Simulation summary

wurtzite AlN (P63mc), Hf on Al's site next to Zr on Al's site, charge +1, spin 1/2, about C1 symmetry, nucleus: Al with 4 N at 1.86 to 1.90 Å, 3.15 Å from the atom with the most spin by DD-PBE0 on HSE06 geometries => quadrupole coupling constant C_Q(²⁷Al) -4.00 MHz, Voronoi atomic spin population ρ 0.004 electrons
alpha-Al2O3, hydrogen–calcium complex (H_{i}–Ca_{Al}), charge +1, spin 1/2, about C1 symmetry, nucleus: Al with 6 O at 1.79 to 2.03 Å, 2.01 Å from the atom with the most spin by DD-PBE0 on HSE06 geometries => quadrupole coupling constant C_Q(²⁷Al) 5.12 MHz, Voronoi atomic spin population ρ -0.008 electrons